Computed values

Calculations on H$_{3}$PO$_{4}$-mediated Si–Ge bond hydrolysis in Si(OH)$_{3}$–GeH$_{3}$ (SiGe cluster model) in water (3 additional explicit H₂O, etchant at 1 mol L⁻¹, associative reaction path) with r2SCAN-D4/SMD//B3LYP-D4 (remark: this method missed its lab check) yield a ΔG$_{PC}$ relative to isolated reactants (T = 25 °C) of -69.3 kJ/mol.
Calculations on an O atom (bonded to 2 Ga and 2 Zn; 2.51 Å from the defect) at interstitial H (charge +1; as a hydroxyl; nearest metals Ga at 2.3 Å, Ga at 2.4 Å, Ga at 2.6 Å, Zn at 2.6 Å and Ga at 3.1 Å) in amorphous Ga-Zn-O with Ga:Zn = 5:1 with DFT (r2SCAN) (remark: not checked against measurements; a learned potential made the glass; without the cell's charged background, about 0.2 eV higher per unit of positive charge; with the core hole its sign may differ) yield an initial-state O 1s binding energy relative to the average for oxygen in the defect-free film of 0.54 eV and a change in the atom's initial-state O 1s binding energy on introducing the defect of 0.14 eV.
With HISS, we obtain for P vacancy near the pseudomorphic In$_{0.5}$Ga$_{0.5}$As/InP(001) interface (5.2 Å into the InP from interface 1, at a site bonded to 4 In, Fermi level at the VBM of In0.5Ga0.5As, against black P) (remark: one site in one model; not checked against measurements) a formation energy for a defect charge of +3 of 2.72 eV, a formation energy for a defect charge of +2 of 2.82 eV, a formation energy for a defect charge of +1 of 2.61 eV, a formation energy for a defect charge of 0 of 3.51 eV and a formation energy for a defect charge of -1 of 4.26 eV.
With rev-vdW-DF2, we obtain for SiHBr$_{2}$* → SiBr$_{2}$* + H* on the Mo/Si-terminated (110) surface of tetragonal MoSi$_{2}$ a d$_{TS}$(Si-H), breaking bond of 2.10 Å, an abs(ν$_{imag}$) at the TS, rigid slab of 878 1/cm, a q$_{ads}$(TS), net Bader charge of -0.93 e and a ZPE correction to E$_{a}$,fwd of -0.08 eV.
Calculations on the gas-phase ligand exchange Hf(N(CH3)2)3Cp + Si2H6 → HfH(N(CH3)2)2Cp + CH3N(CH3)SiH2SiH3 with r2SCAN-D4//ωB97X-D3(BJ) (remark: not checked against measurements; the saddle lies below the separated products) yield a ΔH‡ (298 K, singlet path, vs. separated reactants) of 31.1 kJ/mol.
With DFT (r2SCAN), we obtain for interstitial O near the interface of amorphous Hf0.5Zr0.5O2 on amorphous SiO2 (4.0 Å into the amorphous Hf0.5Zr0.5O2 from interface 1, bonded to 3 Hf + 1 O at charge +2, bonded to 1 Hf + 1 Si at charge -2, Fermi level at the VBM of amorphous Hf0.5Zr0.5O2, against O2 molecules) (remark: one site in one model; includes a wider rearrangement of the stack; not converged with the cell's size; its depth differs with its charge; not checked against measurements) a formation energy for a defect charge of -1 of 1.95 eV and a formation energy for a defect charge of -2 of 2.28 eV.
Calculations on the reaction N-H* + P(NMe2)3 → N-P(NMe2)2* + HNMe2 (first ligand exchange) on β-Si$_{3}$N$_{4}$(0001) surface with 6.0 NH$_{2}$/nm² and 6.0 NH/nm² (in-plane supercell area of 1.50 nm²) with rev-vdW-DF2//r2SCAN+rVV10 (remark: r2SCAN+rVV10 missed its lab check on barriers) yield an E(TS) − E(adsorbed reactants) of 1.76 eV, an E(TS) − E(separated reactants) of 1.18 eV, a reverse barrier height measured from the adsorbed product state of 1.97 eV and an overall kinetic barrier (largest E$_{later}$ − E$_{earlier}$ over all pairs of states, counting desorption) of 1.76 eV.
Calculations on an extra Cl atom in amorphous Ta50Si20N30 (in one cell, at the highest saddle of the easiest endless path, with nearby atoms Ta 2.24, Si 2.40, Ta 2.41, N 2.51, Ta 2.54 Å away, without zero-point energy) with DFT (r2SCAN) (remark: not checked against measurements; the glass itself settled at a site, which makes this unsure; for H in metallic glasses such barriers are mostly above the measured ones; a learned potential made the glass) yield a diffusion activation energy E$_{D}$ of 4.62 eV.
Calculations on a Ba dopant on a Hf site paired with a Ba dopant on a Hf site in monoclinic hafnium oxide (charge -1, spin 1/2, about C1 symmetry, nucleus: Hf with 7 O at 2.01 to 2.28 Å, 2.01 Å from the atom with the most spin) with PBEsol on HSE06 geometries (remark: this charge is never the stable one; the isotropic part lacks core polarization) yield an isotropic hyperfine coupling constant of ¹⁷⁷Hf of -20.0 MHz and a dipolar ¹⁷⁷Hf hyperfine coupling constant T (A∥ = a$_{iso}$ + 2T) of -0.53 MHz.
With r2SCAN+rVV10, we obtain for the band of the Si-O stretch of O bonded to Ga and Si (mixed with the Ga-O stretch of O bonded to Ga and Si; one mode per cell) at the reacting site before the step O-H* + O-SiH3* → (O)2SiH2* + H2 (earlier: SiH3(NiPr2) binds at O-H and loses NiPr2 as HNiPr2) on amorphous InGaZnO$_{4}$ with 6.9 OH/nm² (in-plane cell area of 1.2 nm²) (remark: not checked against measurements; one small patch, and a learned potential made the glass) an infrared intensity per cell for polarization perpendicular to the surface of 29 km/mol.
Calculations on a surface Ir atom (bonded to H, O and 9 Ir; 1.2 Å below the adsorbate-free surface's top heavy atom; one of 2 alike) beside reacted SiH2(NMe2)2 (split into C4H12N2Si (on Ir and O), H (on O) and H (on Ir)) on Ir(111) surface with a 1/4 ML (2×2) oxygen overlayer in fcc hollow sites (surface concentration Γ = 0.98 nm⁻²) with r2SCAN+rVV10 (remark: other products may be lower) yield an Ir–H bond length of 1.94 Å, an Ir–O bond length of 2.06 Å, a min. Ir-Ir bond distance of 2.65 Å and a longest Ir-Ir bond distance of 2.80 Å.
With PBEsol ΔSCF on r2SCAN+rVV10 geometries, we obtain for an Al atom (bonded to 3 C, and to O of the surface) of intact adsorbed Al2Me6 on hydroxylated α-Al2O3(0001), with 15.3 bridging OH per nm² (coverage 0.73 per nm²) (remark: its lab check passed, but had no case like this; partly dissociated, with a bond stretched by over 18%) an Al 2p3/2 chemical shift referenced to the substrate's own Al 2p3/2 line of -0.18 eV.
Calculations on the band of the bend of OH bonded to Si (mixed with the motion of the slab's own bonds; the 3rd highest in wavenumber of 3 such; one mode per cell) at the reacting site before the step O-H* + O-Hf(OH)3* → (O)2Hf(OH)2* + H2O (earlier: HfCl4 binds at O-H and loses Cl as HCl, then H2O replaces the grafted group's Cl with OH, releasing HCl (three times)) on amorphous SiO$_{2}$ with 4.1 OH/nm² (in-plane cell area of 1.5 nm²) with rev-vdW-DF2 (remark: such values missed their lab check in r2SCAN+rVV10; one small patch, and a learned potential made the glass) yield a harmonic frequency of 837 1/cm.
With harmonic transition-state theory on optB88-vdW//rev-vdW-DF2, we obtain for the reaction CH3CH2I* → C2H5* + I* on Mo(110) precovered with 2.9 (CH3)3CN per nm² (1.75 nm² cell) (remark: the same calculation in rev-vdW-DF2 missed its lab check on clean surfaces' barriers) a lg(k$_{fwd}$/s⁻¹) at 200 °C of 9.6, a lg(k$_{fwd}$/s⁻¹) at 300 °C of 10.1, a lg(k$_{fwd}$/s⁻¹) at 400 °C of 10.5 and a log10 of the backward rate constant in site⁻¹ s⁻¹ at 300 °C and unit coverages of -5.8.
Calculations on the band of the skeletal bend at CH bonded to two C and Ru (the lower in wavenumber of 2 such; one mode per cell) at the reacting site before the step C5H5* → C5H4* + H* (earlier: Cp is adsorbed alone) on clean Ru(0001) (in-plane cell area of 1.0 nm²) with DFT (PBEsol) (remark: such values missed their lab check in r2SCAN+rVV10) yield a harmonic frequency of 586 1/cm.
With harmonic transition-state theory on r2SCAN+rVV10//rev-vdW-DF2, we obtain for the loss of one H atom from adsorbed CH$_{3}$CHCH to the Rh(100) surface, leaving CH$_{3}$CCH* and H* (remark: the same calculation in rev-vdW-DF2 missed its lab check on barriers) a lg(k$_{fwd}$/s⁻¹) at 200 °C of 13.0, a lg(k$_{fwd}$/s⁻¹) at 300 °C of 13.0, a lg(k$_{fwd}$/s⁻¹) at 400 °C of 13.0 and a log10 of the backward rate constant in site⁻¹ s⁻¹ at 300 °C and unit coverages of 5.0.
Calculations on an O atom (neighbours In at 2.07 Å (which has 5 O), In at 2.12 Å (6 O), In at 2.15 Å (6 O); 2.21 Å from the defect) at an O vacancy (charge +2; the missing O was bonded to 3 In; nearest metals In at 2.0 Å, In at 2.1 Å, In at 2.2 Å, In at 3.4 Å and In at 3.6 Å) in amorphous In2O3 with HSE06 ΔSCF on r2SCAN geometries (remark: not checked against measurements; a learned potential made the glass; without the cell's charged background, about 0.2 eV higher per unit of positive charge) yield a XPS chemical shift ΔE$_{b}$ of the O 1s level relative to its mean in the defect-free film of 0.33 eV.
Calculations on a Ga atom (bonded to 4 O; to 5 O without the defect; 3.81 Å from the defect) at an O vacancy (charge +2; the missing O was bonded to 4 Ga; nearest metals Ga at 2.2 Å, Ga at 2.3 Å, Ga at 3.1 Å, Ga at 3.1 Å and Ga at 3.1 Å) in amorphous In-Ga oxide (In:Ga = 1:5) with DFT (r2SCAN) (remark: not checked against measurements; a learned potential made the glass; includes a lasting rearrangement of the glass; without the cell's charged background, about 0.2 eV higher per unit of positive charge; with the core hole its sign may differ) yield an initial-state Ga 1s binding energy relative to the average for gallium in the defect-free film of -0.17 eV and a change in the atom's initial-state Ga 1s binding energy on introducing the defect of 0.07 eV.
With HSE06 at r2SCAN's lattice, we obtain for Mg on Si's site next to S on C's site in 4H-SiC (space group P63mc) (4H polytype, charge +1, C3v symmetry, local vibrational mode: the 2nd highest of 2, mostly of atoms other than the defect's Mg, in a phonon gap) (remark: its lab check passed, but had no case like this) a harmonic frequency calculated in the 96-atom host supercell with one k-point of 650 1/cm.
With DD-r2SCAN, we obtain for a Ru dopant on a Ga site in CuAu-I ordered InGaAs$_{2}$ (overall spin moment 0 μB when the defect charge is +1, 1 μB when it is 0) a mass-weighted displacement ΔQ between charge states +1 and 0 of 3.08 amu^½ Å and a maximum ionic displacement between the +1 and 0 charge states of 0.13 Å.
With r2SCAN+rVV10, we obtain for Ca on Ga's site in GaAlSb2 (space group P-4m2) (an ordered alloy) a Bader charge of the Ca atom in charge state -1 of 1.38 e.
Calculations on a Ga atom (with a share of the trapped electrons; neighbours O at 1.84, 1.85 and 1.90 Å; nearest metal Ga at 2.66 Å; 1.54 Å from the defect) at an O vacancy (charge 0; the missing O was bonded to 2 Ga and 1 Zn; nearest metals Ga at 1.5 Å, Ga at 1.6 Å, Zn at 1.9 Å, Ga at 3.5 Å and Zn at 3.5 Å) in a-In–Ga–Zn–O with cation ratio In:Ga:Zn = 1:3:2 with HSE06 ΔSCF on r2SCAN geometries (remark: not checked against measurements; a learned potential made the glass) yield a XPS chemical shift ΔE$_{b}$ of the Ga 2p level relative to its mean in the defect-free film of -0.06 eV.
With DFT (r2SCAN), we obtain for an O atom (bonded to 3 In and 1 Zn; 3.08 Å from the defect) at an O vacancy with one H 3.3 Å away (charge -1; as H on metal; the missing O was bonded to 2 In and 2 Zn; the metals nearest to the vacant site are In at 1.6 Å, Zn at 1.8 Å, Zn at 2.0 Å, Zn at 2.3 Å and Zn at 3.6 Å) in amorphous In-Ga-Zn oxide (In:Ga:Zn = 5:1:6) (remark: not checked against measurements; a learned potential made the glass; it may ionize in a larger cell; metals trap two of the electrons, and in HSE06 such forms are almost never as stable as charge +1; without the cell's charged background, about 0.2 eV higher per unit of positive charge; with the core hole its sign may differ) an initial-state O 1s binding energy relative to the average for oxygen in the defect-free film of -0.36 eV and a change in the atom's initial-state O 1s binding energy on introducing the defect of 0.09 eV.
With finite-field PBEsol, we obtain for those unreacted C-H bonds that were held in place (15 per cell) around the step C-H* + HfCl4 → C-HfCl3* + HCl on (111)-oriented diamond with hydrogen termination (one H per topmost C) (in-plane cell area of 0.9 nm²) (remark: not checked against measurements; the product may have lower forms; each bond is taken as a local mode) a total infrared stretching intensity after the reaction step, polarised perpendicular to the surface of 110 km/mol.